Computed values

[PBEsol + harmonic transition-state theory on rescaled r2SCAN geometries and vibrations] additional He atom in a-Ru₅₀Ta₅₀, without quantum tunnelling, averaged across cells (remark: not checked against measurements; a site's energy may be too low, if the glass itself settled; for H in metallic glasses such barriers are mostly above the measured ones; a learned potential made the glass; may be off by several orders of magnitude): log₁₀(D/m² s⁻¹) at 25 °C = -27.5, log₁₀(D/m² s⁻¹) at 100 °C = -23.2, log₁₀(D/m² s⁻¹) at 400 °C = -15.6
[PBEsol + harmonic transition-state theory on rescaled r2SCAN geometries and vibrations] TiAl (P4/mmm), migration of the Cl interstitial, in the direction of most rapid transport, [001] (remark: not checked against measurements; run without spin, though r2SCAN would give the crystal moments; most of the impurity would be trapped at vacancies, so a measured diffusivity would be lower): log₁₀ D (D in m²/s) at 100 °C = -28.8, log₁₀ D (D in m²/s) at 400 °C = -18.5, log₁₀ D (D in m²/s) at 800 °C = -13.7, Arrhenius activation energy E_a of diffusion at 400 °C = 1.72 eV, log10 of the diffusion pre-exponential factor D_0 (m²/s) at 400 °C = -5.6
[RPBE + harmonic transition-state theory on rescaled r2SCAN geometries and vibrations] HfB₂ (P6/mmm), migration of the F interstitial, direction of minimum diffusion coefficient: [001] (remark: not checked against measurements; most of the impurity would be trapped at vacancies, so a measured diffusivity would be lower): log₁₀ D (D in m²/s) at 100 °C = -30.4, log₁₀ D (D in m²/s) at 400 °C = -19.2, log₁₀ D (D in m²/s) at 800 °C = -14.0, Arrhenius activation energy E_a of diffusion at 400 °C = 1.86 eV, log10 of the diffusion pre-exponential factor D_0 (m²/s) at 400 °C = -5.3
[RPBE + harmonic transition-state theory on rescaled r2SCAN geometries and vibrations] an extra Ar atom in amorphous Ti35Si22N43, mean over cells, no tunneling (remark: not checked against measurements; a most stable site has a host atom moved to another place, and a lower one may have been missed; mostly host atoms move at a saddle, so the prefactor is poor; leaves out a cell with no converged saddle; for H in metallic glasses such barriers are mostly above the measured ones; a learned potential made the glass; may be off by several orders of magnitude): log₁₀(D/m² s⁻¹) at 25 °C = -77.6, log₁₀(D/m² s⁻¹) at 100 °C = -63.5, log₁₀(D/m² s⁻¹) at 400 °C = -38.4
[PBEsol + harmonic transition-state theory on rescaled r2SCAN geometries and vibrations] additional Ar atom in a-MoN, without quantum tunnelling, averaged across cells (remark: not checked against measurements; the glass itself settled at a site, which makes this unsure; a saddle's energy may be too low, if the glass itself settled; a most stable site has a host atom moved to another place, and a lower one may have been missed; leaves out a cell with no converged saddle; for H in metallic glasses such barriers are mostly above the measured ones; a learned potential made the glass; may be off by several orders of magnitude): log₁₀(D/m² s⁻¹) at 25 °C = -90.4, log₁₀(D/m² s⁻¹) at 100 °C = -73.8, log₁₀(D/m² s⁻¹) at 400 °C = -44.5
[r2SCAN+rVV10 + harmonic transition-state theory on rescaled r2SCAN geometries and vibrations] TiSi (Pnma), migration of the S interstitial, direction of minimum diffusion coefficient: [001] (remark: not checked against measurements; most of the impurity would be trapped at vacancies, so a measured diffusivity would be lower): log₁₀ D (D in m²/s) at 100 °C = -36.8, log₁₀ D (D in m²/s) at 400 °C = -23.1, log₁₀ D (D in m²/s) at 800 °C = -16.8, Arrhenius activation energy E_a of diffusion at 400 °C = 2.28 eV, log10 of the diffusion pre-exponential factor D_0 (m²/s) at 400 °C = -6.1
[r2SCAN + harmonic transition-state theory] Mo₂C (Pbcn), migration of the O interstitial, in the direction of most rapid transport, [001] (remark: not checked against measurements; the lowest interstitial has a host atom off its site, which may take a high barrier to reach; in the undisturbed crystal it would dissolve less, bind to vacancies more strongly and perhaps move faster; most of the impurity would be trapped at vacancies, so a measured diffusivity would be lower; reaching this path from the most stable site may cost more): log₁₀ D (D in m²/s) at 100 °C = -17.8, log₁₀ D (D in m²/s) at 400 °C = -12.9, log₁₀ D (D in m²/s) at 800 °C = -10.6, Arrhenius activation energy E_a of diffusion at 400 °C = 0.81 eV, log10 of the diffusion pre-exponential factor D_0 (m²/s) at 400 °C = -6.8
[PBEsol + harmonic transition-state theory on rescaled r2SCAN geometries and vibrations] RhSi (Pnma), migration of the S interstitial, S kicks out Si and occupies its site during migration, slowest axis ∥ [100] (remark: not checked against measurements; most of the impurity would be trapped at vacancies, so a measured diffusivity would be lower): log₁₀ D (D in m²/s) at 100 °C = -21.8, log₁₀ D (D in m²/s) at 400 °C = -14.9, log₁₀ D (D in m²/s) at 800 °C = -11.8, Arrhenius activation energy E_a of diffusion at 400 °C = 1.13 eV, log10 of the diffusion pre-exponential factor D_0 (m²/s) at 400 °C = -6.5
[RPBE + harmonic transition-state theory on rescaled r2SCAN geometries and vibrations] MoN (Pnma), migration of the Br interstitial, Br on the N site with that atom kicked out in the ground state, along the fastest diffusion direction, [010] (remark: not checked against measurements; the small cell strains the interstitial, raising its energy; the small cell strains the saddle, raising its energy; the barrier along one axis is at rougher settings; one hop wasn't confirmed by a DFT saddle, so a barrier may be higher; a lower path may have been missed; most of the impurity would be trapped at vacancies, so a measured diffusivity would be lower): log₁₀ D (D in m²/s) at 100 °C = -67.6, log₁₀ D (D in m²/s) at 400 °C = -40.6, log₁₀ D (D in m²/s) at 800 °C = -28.1, Arrhenius activation energy E_a of diffusion at 400 °C = 4.48 eV, log10 of the diffusion pre-exponential factor D_0 (m²/s) at 400 °C = -7.1
[RPBE + harmonic transition-state theory on rescaled r2SCAN geometries and vibrations] TaN (P6̄m2), migration of the Br interstitial, Br replacing N at rest, the N atom expelled, slowest in-plane direction of (001) (remark: not checked against measurements; the small cell strains the interstitial, raising its energy; the small cell strains the saddle, raising its energy; a lower path may have been missed; most of the impurity would be trapped at vacancies, so a measured diffusivity would be lower; reaching this path from the most stable site may cost more): log₁₀ D (D in m²/s) at 100 °C = -79.0, log₁₀ D (D in m²/s) at 400 °C = -46.8, log₁₀ D (D in m²/s) at 800 °C = -31.8, Arrhenius activation energy E_a of diffusion at 400 °C = 5.35 eV, log10 of the diffusion pre-exponential factor D_0 (m²/s) at 400 °C = -6.7
[PBEsol + harmonic transition-state theory on rescaled r2SCAN geometries and vibrations] RuO₂ (P4₂/mnm), migration of the F interstitial, slowest diffusion direction, parallel to the (001) plane (remark: not checked against measurements; run without spin, though r2SCAN would give the crystal moments; one saddle of the network is mostly a move of host atoms, with an assumed prefactor; an unconverged hop may be higher; a lower path may have been missed; most of the impurity would be trapped at vacancies, so a measured diffusivity would be lower): log₁₀ D (D in m²/s) at 100 °C = -22.1, log₁₀ D (D in m²/s) at 400 °C = -15.7, log₁₀ D (D in m²/s) at 800 °C = -12.8, Arrhenius activation energy E_a of diffusion at 400 °C = 1.06 eV, log10 of the diffusion pre-exponential factor D_0 (m²/s) at 400 °C = -7.8
[PBEsol + harmonic transition-state theory on rescaled r2SCAN geometries and vibrations] ZrC (Fm3̄m), migration of the B interstitial (remark: not checked against measurements; most of the impurity would be trapped at vacancies, so a measured diffusivity would be lower): log₁₀ D (D in m²/s) at 100 °C = -15.8, log₁₀ D (D in m²/s) at 400 °C = -11.8, log₁₀ D (D in m²/s) at 800 °C = -10.0, Arrhenius activation energy E_a of diffusion at 400 °C = 0.66 eV, log10 of the diffusion pre-exponential factor D_0 (m²/s) at 400 °C = -6.9
[r2SCAN+rVV10 + harmonic transition-state theory on rescaled r2SCAN geometries and vibrations] IrO₂ (P4₂/mnm), migration of the Cl interstitial, Cl replacing O at rest, the O atom expelled, slowest in-plane direction of (001) (remark: not checked against measurements; one saddle of the network is mostly a move of host atoms, with an assumed prefactor; an unconverged hop may be higher; a lower path may have been missed; most of the impurity would be trapped at vacancies, so a measured diffusivity would be lower; reaching this path from the most stable site may cost more): log₁₀ D (D in m²/s) at 100 °C = -19.7, log₁₀ D (D in m²/s) at 400 °C = -14.4, log₁₀ D (D in m²/s) at 800 °C = -12.0, Arrhenius activation energy E_a of diffusion at 400 °C = 0.86 eV, log10 of the diffusion pre-exponential factor D_0 (m²/s) at 400 °C = -8.0
[RPBE + harmonic transition-state theory on rescaled r2SCAN geometries and vibrations] WC (P-6m2), P migration by the interstitial mechanism, at rest P takes a site of C and pushes that atom out, in the fastest direction, within the (001) plane (remark: not checked against measurements; the small cell strains the interstitial, raising its energy; the small cell strains the saddle, raising its energy; the barrier within one plane is at rougher settings; one saddle of the network is mostly a move of host atoms, with an assumed prefactor; one hop wasn't confirmed by a DFT saddle, so a barrier may be higher; most of the impurity would be trapped at vacancies, so a measured diffusivity would be lower): log₁₀ D (D in m²/s) at 100 °C = -36.0, log₁₀ D (D in m²/s) at 400 °C = -23.2, log₁₀ D (D in m²/s) at 800 °C = -17.2, Arrhenius activation energy E_a of diffusion at 400 °C = 2.14 eV, log10 of the diffusion pre-exponential factor D_0 (m²/s) at 400 °C = -7.1
[r2SCAN + harmonic transition-state theory] Ti5Si3 (P63/mcm), H migration by the interstitial mechanism, no tunneling, in the fastest direction, along [001] (remark: not checked against measurements): log₁₀ D (D in m²/s) at 100 °C = -12.4, log₁₀ D (D in m²/s) at 400 °C = -9.7, log₁₀ D (D in m²/s) at 800 °C = -8.4, Arrhenius activation energy E_a of diffusion at 400 °C = 0.45 eV, log10 of the diffusion pre-exponential factor D_0 (m²/s) at 400 °C = -6.3
[PBEsol + harmonic transition-state theory on rescaled r2SCAN geometries and vibrations] additional F atom in a-Ta₅₀N₃₂O₁₈, without quantum tunnelling, averaged across cells (remark: not checked against measurements; a site's energy may be too low, if the glass itself settled; a cell of the glass isn't fully settled; the settled glass's own saddles weren't calculated, which makes the barrier unsure; a most stable site has a host atom moved to another place, and a lower one may have been missed; for H in metallic glasses such barriers are mostly above the measured ones; a learned potential made the glass; may be off by several orders of magnitude): log₁₀(D/m² s⁻¹) at 25 °C = -59.2, log₁₀(D/m² s⁻¹) at 100 °C = -48.7, log₁₀(D/m² s⁻¹) at 400 °C = -30.0